We ran DFT (r2SCAN) on an excess carbon atom in a-Ru₇₂B₂₈ (single cell, highest saddle of the easiest percolating path, local environment Ru(1.87), Ru(1.91), Ru(1.96), Ru(2.22) Å, no ZPE) (remark: not checked against measurements; a most stable site has a host atom moved to another place, and a lower one may have been missed; for H in metallic glasses such barriers are mostly above the measured ones; a learned potential made the glass) and found that its activation barrier for diffusion is 1.51 eV.

We ran DFT-LDA on praseodymium-doped Hf₀.₅Zr₀.₅O₂ in the polar Pca2_1 phase, Pr on 6.25% of cation sites with compensating V_O on 1.56% of O sites (σ = 0, Hf₁₅Zr₁₅Pr₂O₆₃ SQS (one configuration), lowest path found for P reversal of 32 f.u., no constraint on the path) (remark: not checked against measurements) and found that its barrier height for polarization switching is 41.0 meV per formula unit.